According to r2SCAN+rVV10 on rev-vdW-DF2 geometries, an ordered monolayer of the carboxylic acid C11H5F17O2 (R-COOH → RCOO* + ½ H2, R = 1H,1H,2H,2H-perfluorodecyl) on bare Pt(111) (remark: not checked against measurements; a small difference, which magnifies errors) has a reaction energy per added molecule (on going from 2.50 to 3.00 per nm², negative if favourable) of -2.2 eV and a reaction energy per added molecule (on going from 3.00 to 3.75 per nm², negative if favourable) of -1.2 eV.
According to optB88-vdW on rev-vdW-DF2 geometries, an ordered monolayer of the phosphonic acid C6H7O3P (R-PO(OH)2 → RPO3H* + ½ H2, R = phenyl) on unmodified NiAl (110) surface (remark: not checked against measurements; a small difference, which magnifies errors) has a reaction energy per added molecule (on going from 3.46 to 4.33 per nm², negative if favourable) of -2.8 eV.
At the optB88-vdW on rev-vdW-DF2 geometries level, an ordered monolayer of the carboxylic acid C11H5F17O2 (R-COOH → RCOO* + H*, R = 1H,1H,2H,2H-perfluorodecyl, H* on a surface anion) on unmodified ZrO2(001) in the monoclinic phase (remark: not checked against measurements; the surface may rebuild to a lower form; a small difference, which magnifies errors; at one density or more, includes a rearrangement of the surface) shows a reaction energy per added molecule (on going from 1.86 to 2.48 per nm², negative if favourable) of -3.3 eV and a reaction energy per added molecule (on going from 2.48 to 3.73 per nm², negative if favourable) of -3.2 eV.
At the BEEF-vdW on rev-vdW-DF2 geometries level, an ordered monolayer of the phosphonic acid C12H27O3P (R-PO(OH)2 → RPO3H* + H*, R = dodecyl, H* on a surface anion) on bare GeO2(110) in the rutile structure (remark: not checked against measurements; sensitive to the slab's thickness; a small difference, which magnifies errors) shows a reaction energy per added molecule (on going from 2.80 to 3.74 per nm², negative if favourable) of -1.1 eV.
At the r2SCAN+rVV10 on rev-vdW-DF2 geometries level, an ordered monolayer of the sulfonic acid C6H6O3S (R-SO3H → RSO3* + ½ H2, R = phenyl) on clean molybdenum (110) surface (remark: not checked against measurements; a small difference, which magnifies errors) shows a reaction energy per added molecule (on going from 3.58 to 4.09 per nm², negative if favourable) of -4.0 eV and a reaction energy per added molecule (on going from 4.09 to 4.77 per nm², negative if favourable) of -3.6 eV.
According to r2SCAN+rVV10 on rev-vdW-DF2 geometries, an ordered monolayer of the thiol C10H5F17S (R-SH → RS* + ½ H2, R = 1H,1H,2H,2H-perfluorodecyl) on bare θ-TaN(0001), ending in Ta (remark: not checked against measurements; the uncoated surface has a lower, rebuilt form; a small difference, which magnifies errors) has a reaction energy per added molecule (on going from 2.69 to 3.36 per nm², negative if favourable) of -3.7 eV and a reaction energy per added molecule (on going from 3.36 to 3.84 per nm², negative if favourable) of -4.5 eV.
According to BEEF-vdW on rev-vdW-DF2 geometries, an ordered monolayer of the sulfonic acid C6H6O3S (R-SO3H → RSO3* + H*, R = phenyl, H* on a surface anion) on unmodified GaN (10-10) surface (remark: not checked against measurements; a small difference, which magnifies errors) has a reaction energy per added molecule (on going from 2.43 to 3.04 per nm², negative if favourable) of -3.6 eV and a reaction energy per added molecule (on going from 3.04 to 4.06 per nm², negative if favourable) of -2.6 eV.
At the rev-vdW-DF2 level, an ordered monolayer of the carboxylic acid C13H10O2 (R-COOH → RCOO* + ½ H2, R = biphenyl-4-yl) on bare Ta(110) (remark: not checked against measurements; a small difference, which magnifies errors; at one density or more, a carboxylate has bent over, and binds through its carbon too) shows a reaction energy per added molecule (on going from 3.72 to 4.35 per nm², negative if favourable) of -3.5 eV and a reaction energy per added molecule (on going from 4.35 to 5.21 per nm², negative if favourable) of -0.6 eV.
At the rev-vdW-DF2 level, an ordered monolayer of the aminosilane C10H16F9NSi (O-H* + R-SiMe2(NMe2) → O-SiMe2R* + HNMe2, R = 1H,1H,2H,2H-perfluorohexyl) on 4H-SiC(0001), with one OH on each top Si atom (remark: not checked against measurements; on the hexagonally stacked one of this polytype's two terraces; a small difference, which magnifies errors) shows a reaction energy per added molecule (on going from 2.04 to 2.44 per nm², negative if favourable) of 0.6 eV and a reaction energy per added molecule (on going from 2.44 to 3.05 per nm², negative if favourable) of -0.7 eV.
According to optB88-vdW on rev-vdW-DF2 geometries, an ordered monolayer of the thiol C12H26S (R-SH → RS* + ½ H2, R = dodecyl) on bare Ni(111) (remark: not checked against measurements; a small difference, which magnifies errors; at one density or more, not fully relaxed) has a reaction energy per added molecule (on going from 4.81 to 5.50 per nm², negative if favourable) of -3.2 eV.
According to BEEF-vdW on rev-vdW-DF2 geometries, an ordered monolayer of the carboxylic acid C9H18O2 (R-COOH → RCOO* + H*, R = octyl, H* on a surface anion) on bare tetragonal SrTiO3(001), TiO2-ended (remark: not checked against measurements; a small difference, which magnifies errors) has a reaction energy per added molecule (on going from 3.30 to 4.95 per nm², negative if favourable) of -0.7 eV.
According to r2SCAN+rVV10 on rev-vdW-DF2 geometries, an ordered monolayer of the thiol C18H38S (R-SH → RS* + H*, R = octadecyl, H* on a surface anion) on unmodified RuO2 (110) surface (remark: not checked against measurements; r2SCAN+rVV10's magnetism here may be an artefact; a small difference, which magnifies errors; at one density or more, without spin, though the layer may be magnetic) has a reaction energy per added molecule (on going from 2.55 to 3.40 per nm², negative if favourable) of -2.9 eV and a reaction energy per added molecule (on going from 3.40 to 5.10 per nm², negative if favourable) of -2.7 eV.
According to rev-vdW-DF2, an ordered monolayer of the thiol C11H24OS (R-SH → RS* + ½ H2, R = 11-hydroxyundecyl) on bare Au(111) (remark: not checked against measurements; without the metal adatoms that real thiolates bind; without the herringbone reconstruction; a small difference, which magnifies errors) has a reaction energy per added molecule (on going from 3.92 to 4.58 per nm², negative if favourable) of -1.8 eV and a reaction energy per added molecule (on going from 4.58 to 5.49 per nm², negative if favourable) of -1.0 eV.
At the optB88-vdW on rev-vdW-DF2 geometries level, an ordered monolayer of the carboxylic acid C13H26O2 (R-COOH → RCOO* + H*, R = dodecyl, H* on a surface anion) on unmodified MgO (100) surface (remark: not checked against measurements; a small difference, which magnifies errors) shows a reaction energy per added molecule (on going from 3.25 to 3.79 per nm², negative if favourable) of -3.0 eV and a reaction energy per added molecule (on going from 3.79 to 4.55 per nm², negative if favourable) of -3.5 eV.
According to r2SCAN+rVV10 on rev-vdW-DF2 geometries, an ordered monolayer of the amine C6H7N (R-NH2 → RNH2*, R = phenyl) on bare AlN(10-10) (remark: not checked against measurements; a small difference, which magnifies errors; at one density or more, protons moved, so the layer isn't quite the equation's product) has a reaction energy per added molecule (on going from 2.59 to 3.24 per nm², negative if favourable) of -3.6 eV and a reaction energy per added molecule (on going from 3.24 to 4.32 per nm², negative if favourable) of -2.1 eV.
According to rev-vdW-DF2, an ordered monolayer of the thiol C10H5F17S (R-SH → RS* + ½ H2, R = 1H,1H,2H,2H-perfluorodecyl) on bare WC(0001), ending in W (remark: not checked against measurements; a small difference, which magnifies errors) has a reaction energy per added molecule (on going from 2.28 to 2.73 per nm², negative if favourable) of -3.1 eV and a reaction energy per added molecule (on going from 2.73 to 3.42 per nm², negative if favourable) of -2.9 eV.